First-principles data

r2SCAN meta-GGA gives tetragonal Sr₂IrZn₃Ga₄ [P4̄m2, #115] a DOS at EF with SOC of 0.40 per eV per atom. HSE06 hybrid DFT predicts that rhombohedral Cs₂LiErBr₆ [R3̄m, #166] (remark: 4f levels left out) has a calculated minimum direct band gap of 5.47 eV.